| crystal | symmetry | method | result |
|---|---|---|---|
| YCo2RuC | P4/mmm, No. 123 | r²SCAN | field gradient Vzz (Y) 4.39 ×10²¹ V/m²; field gradient's asymmetry (Y) 0.00; field gradient Vzz (Co) -1.85 ×10²¹ V/m²; field gradient's asymmetry (Co) 0.04; quadrupole coupling size (Co) 18.8 MHz; highest NQR line (Co) 4.03 MHz |
| VNi12In3 | P4/mmm, No. 123 | r²SCAN | field gradient Vzz (V) 0.71 ×10²¹ V/m²; field gradient's asymmetry (V) 0.00; quadrupole coupling size (V) 0.890 MHz; highest NQR line (V) 0.191 MHz |
| NaBaIrH6 | F-43m, No. 216 | r²SCAN | field gradient Vzz (Na) 0.00 ×10²¹ V/m²; field gradient Vzz (Ba) 0.00 ×10²¹ V/m²; field gradient Vzz (Ir) 0.00 ×10²¹ V/m²; field gradient Vzz (H) 1.17 ×10²¹ V/m²; field gradient's asymmetry (H) 0.17; quadrupole coupling size (H) 0.081 MHz |
| Fe2Pd9Te | P4/mmm, No. 123 | r²SCAN | field gradient Vzz (Fe) -0.46 ×10²¹ V/m²; field gradient's asymmetry (Fe) 0.00; field gradient Vzz (Te) 10.3 ×10²¹ V/m²; field gradient's asymmetry (Te) 0.00 |
| Ba2RhZn | P6_3/mmc, No. 194 | r2SCAN+rVV10 | field gradient Vzz (Zn) 8.16 ×10²¹ V/m²; field gradient's asymmetry (Zn) 0.00; quadrupole coupling size (Zn) 24.1 MHz; highest NQR line (Zn) 7.23 MHz |
| Y8CAs4S3 | R-3m, No. 166 | r²SCAN | field gradient Vzz (C) -0.35 ×10²¹ V/m²; field gradient's asymmetry (C) 0.00; field gradient Vzz (S) -1.65 ×10²¹ V/m²; field gradient's asymmetry (S) 0.27; quadrupole coupling size (S) 2.77 MHz; highest NQR line (S) 1.40 MHz |
| Ba4NiRhZn2 | P-6m2, No. 187 | r2SCAN+rVV10 | field gradient Vzz (Ni) 3.60 ×10²¹ V/m²; field gradient's asymmetry (Ni) 0.00; quadrupole coupling size (Ni) 14.1 MHz; highest NQR line (Ni) 7.05 MHz; field gradient Vzz (Rh) 7.10 ×10²¹ V/m²; field gradient's asymmetry (Rh) 0.00 |
| KNaTeBr6 | P312 | r2SCAN+rVV10 | field gradient Vzz (K) -0.20 ×10²¹ V/m²; field gradient's asymmetry (K) 0.00; quadrupole coupling size (K) 0.294 MHz; highest NQR line (K) 0.147 MHz; field gradient Vzz (Na) 0.181 ×10²¹ V/m²; field gradient's asymmetry (Na) 0.00 |